Computed values

amorphous 89Al2O3-11Nb2O5 (mol%) by r2SCAN+rVV10 (remark: a learned potential made the glass) => harmonic heat capacity at 100 K 0.208 J/(g K), harmonic heat capacity at 150 K 0.366 J/(g K), harmonic heat capacity at 200 K 0.505 J/(g K), harmonic heat capacity at 250 K 0.620 J/(g K), harmonic heat capacity at 300 K 0.710 J/(g K), harmonic heat capacity at 400 K 0.833 J/(g K)
a-Al0.5Si0.5O0.7N0.7 by r2SCAN+rVV10 (remark: a learned potential made the glass) => harmonic heat capacity at 100 K 0.201 J/(g K), harmonic heat capacity at 150 K 0.362 J/(g K), harmonic heat capacity at 200 K 0.509 J/(g K), harmonic heat capacity at 250 K 0.633 J/(g K), harmonic heat capacity at 300 K 0.737 J/(g K), harmonic heat capacity at 400 K 0.887 J/(g K)
amorphous 50ZrO2-40TiO2-10BaO (mol%) by r2SCAN+rVV10 (remark: a learned potential made the glass) => harmonic heat capacity at 500 K 0.591 J/(g K), harmonic heat capacity at 600 K 0.611 J/(g K)
amorphous B70Al30 oxynitride with 32% N by r2SCAN+rVV10 (remark: a learned potential made the glass) => harmonic heat capacity at 100 K 0.262 J/(g K), harmonic heat capacity at 150 K 0.429 J/(g K), harmonic heat capacity at 200 K 0.583 J/(g K), harmonic heat capacity at 250 K 0.721 J/(g K), harmonic heat capacity at 300 K 0.841 J/(g K), harmonic heat capacity at 400 K 1.03 J/(g K)
amorphous Si81Al10B9 oxynitride with 75% N by r2SCAN+rVV10 (remark: a learned potential made the glass) => harmonic heat capacity at 100 K 0.174 J/(g K), harmonic heat capacity at 150 K 0.329 J/(g K), harmonic heat capacity at 200 K 0.474 J/(g K), harmonic heat capacity at 250 K 0.601 J/(g K), harmonic heat capacity at 300 K 0.708 J/(g K), harmonic heat capacity at 400 K 0.871 J/(g K)
amorphous 74.3SiO2-20.9ZrO2-4.7B2O3 (mol%) by r2SCAN+rVV10 (remark: a learned potential made the glass) => harmonic heat capacity at 500 K 0.832 J/(g K), harmonic heat capacity at 600 K 0.883 J/(g K)
amorphous 71.8SiO2-18.6Li2O-9.6Y2O3 (mol%) by r2SCAN+rVV10 (remark: a learned potential made the glass) => harmonic heat capacity at 500 K 0.927 J/(g K), harmonic heat capacity at 600 K 0.978 J/(g K)
amorphous Ga12Te88 by r2SCAN+rVV10 (remark: a learned potential made the glass) => harmonic heat capacity at 100 K 0.172 J/(g K), harmonic heat capacity at 150 K 0.189 J/(g K), harmonic heat capacity at 200 K 0.196 J/(g K), harmonic heat capacity at 250 K 0.200 J/(g K), harmonic heat capacity at 300 K 0.202 J/(g K), harmonic heat capacity at 400 K 0.204 J/(g K)
amorphous Zr66.7Co33.3 by r2SCAN (remark: a learned potential made the glass) => harmonic heat capacity at 500 K 0.305 J/(g K), harmonic heat capacity at 600 K 0.307 J/(g K)
a-Al0.82Si0.12Hf0.06O0.636N0.636 by r2SCAN+rVV10 (remark: a learned potential made the glass) => harmonic heat capacity at 500 K 0.843 J/(g K), harmonic heat capacity at 600 K 0.891 J/(g K)
amorphous Hf0.65Mg0.27Sr0.08O1.51N0.1 by r2SCAN+rVV10 (remark: a learned potential made the glass) => harmonic heat capacity at 100 K 0.133 J/(g K), harmonic heat capacity at 150 K 0.200 J/(g K), harmonic heat capacity at 200 K 0.252 J/(g K), harmonic heat capacity at 250 K 0.291 J/(g K), harmonic heat capacity at 300 K 0.320 J/(g K), harmonic heat capacity at 400 K 0.355 J/(g K)
a-Si0.89Ca0.11O0.72N0.78 by r2SCAN+rVV10 (remark: a learned potential made the glass) => harmonic heat capacity at 100 K 0.209 J/(g K), harmonic heat capacity at 150 K 0.359 J/(g K), harmonic heat capacity at 200 K 0.493 J/(g K), harmonic heat capacity at 250 K 0.607 J/(g K), harmonic heat capacity at 300 K 0.703 J/(g K), harmonic heat capacity at 400 K 0.848 J/(g K)
amorphous In88Si6Zn6 oxide by r2SCAN+rVV10 (remark: a learned potential made the glass) => harmonic heat capacity at 500 K 0.432 J/(g K), harmonic heat capacity at 600 K 0.445 J/(g K)
a-Hf0.56Sc0.33Si0.11O0.734N0.734 by r2SCAN+rVV10 (remark: a learned potential made the glass) => harmonic heat capacity at 500 K 0.387 J/(g K), harmonic heat capacity at 600 K 0.402 J/(g K)
amorphous 91.3HfO2-8.7Al2O3 (mol%) by r2SCAN+rVV10 (remark: a learned potential made the glass) => harmonic heat capacity at 500 K 0.349 J/(g K), harmonic heat capacity at 600 K 0.362 J/(g K)
amorphous Si91O9 at 2.122 g/cm³ by r2SCAN+rVV10 (remark: a learned potential made the glass) => harmonic heat capacity at 100 K 0.309 J/(g K), harmonic heat capacity at 150 K 0.480 J/(g K), harmonic heat capacity at 200 K 0.601 J/(g K), harmonic heat capacity at 250 K 0.683 J/(g K), harmonic heat capacity at 300 K 0.739 J/(g K), harmonic heat capacity at 400 K 0.807 J/(g K)